First-principles data

rutile O₂Sn (space group P4₂/mnm), In_Sn-In_Sn associate, charge 0, spin 1, about Cs symmetry, nucleus: Sn with 6 O at 2.01 to 2.16 Å, 5.13 Å from the atom with the most spin; DD-PBE0 on HSE06 geometries (remark: the isotropic part lacks core polarization); isotropic ¹¹⁹Sn hyperfine coupling a: 61.3 MHz; axial ¹¹⁹Sn hyperfine coupling b (A∥ = a + 2b): 2.90 MHz